DFT results

Compound, Space group, System, Method, Remark, Result, lab value
TaLiO2, P6_3/mmc, -, r²SCAN, -, calculated Eg^dir 2.106 eV, -
ZnGeAs2, Pmm2, -, r²SCAN, -, energy relative to the I-42d ordering 26.92 meV per atom, -
Al2Ta5Ti, P-4m2, -, r²SCAN, -, atomic volume 17.2 Å³ per atom, -
RbCrVCl6, P-31c, -, r²SCAN, -, atomic volume 28.1 Å³ per atom, -
D03 Fe3Ge, -, (110)-plane biaxial strain: +2%, PBEsol, -, density 8.703 g/cm³; mean NN distance 2.432 Å; shortest center-to-vertex distance in the Ge coordination polyhedron 2.431 Å; d_max from Ge to its first coordination shell 2.489 Å; εzz (z normal to the (110) plane) -1.494 %, -
awaruite (FeNi3), -, "biaxially strained by +4.5% in the (111) plane, cell otherwise fixed", rMS-RPBEl, -, density of states N(E) averaged over approximately EF ± 0.2 eV 0.670 states/eV per atom; spin polarization P close to the Fermi level -57.13 %; largest atomic spin magnetic moment 3.165 Bohr magnetons; strain-induced change in total energy 57.68 meV per atom; mean in-plane stress σ∥ (positive = tensile) 17.51 GPa, "unstrained FeNi3 (Cu3Au type (L1_2), Pm-3m): ordered moment = 2.97 μB (for Fe, 298 K, neutron diffraction and magnetization)"
AlHf2N, R-3m, -, RPA@PBEsol, doubtful: it includes the strain energy of another functional's geometry, enthalpy of formation -1.00 eV atom⁻¹, -
Al3GaBP5, Cm, -2% uniaxial strain along [001], r²SCAN, -, "hole effective mass (harmonic mean over directions) 0.310 m₀; strain-induced change in total energy 2.779 meV per atom; uniaxial stress (+ tensile, − compressive) -2.351 GPa", -